DFT results

DFT (r2SCAN) predicts that Y<sub>2</sub>ScPd<sub>9</sub> (space group P4/mmm, #123) has a R(450 nm) of 62 %, a R(550 nm) of 54 %, a R(633 nm) of 47 % and a R(650 nm) of 46 %.
DFT (r2SCAN) predicts that Y<sub>3</sub>RuRh<sub>2</sub> (space group P4/mmm, #123) has a R(450 nm) of 37 %, a R(550 nm) of 42 %, a R(633 nm) of 51 % and a R(650 nm) of 52 %.